{"compound": "bare Ir(111)", "system": "surface Ir atom (bonded to 9 Ir, and to Ir of the adsorbate; level with the adsorbate-free surface's top heavy atom; one of 2 alike) beside intact adsorbed (1,5-cyclooctadiene)(ethylcyclopentadienyl)iridium, coverage 0.63 per nm²", "method": "PBEsol ΔSCF on r2SCAN+rVV10 geometries", "remark": "its lab check passed, but had no case like this; partly dissociated, with a bond stretched by over 18%", "Ir 4f7/2 core-level binding energy (CLBE, Fermi-level reference, aligned to one measured peak) [eV]": 60.45, "Ir 4f7/2 BE shift from the substrate signal [eV]": -0.36}